Computed values

Calculations on monoclinic FrRu(SO4)2 (C2/m) with DFT-r2SCAN yield a Bader partial charge averaged over Fr sites of 0.95 e, a Bader partial charge averaged over Ru sites of 1.73 e, a Bader partial charge averaged over S sites of 4.06 e and a Bader partial charge averaged over O sites of -1.35 e.